crystal, system, theory, remark, activation energy from the adsorbed state [eV], TS energy relative to separated reactants [eV]
non-crystalline HfO2 with 6.7 surface OH groups per square nanometer, "reaction O-H* + Mo(NtBu)2(NMe2)2 → O-Mo(NtBu)(NHtBu)(NMe2)2* (Mo(NtBu)2(NMe2)2 = bis(tert-butylimido)bis(dimethylamido)molybdenum), lateral cell area: 2.39 nm²", r²SCAN+rVV10, this method missed its lab check on barriers; one patch of a glass that a learned potential made, 0.39, -1.31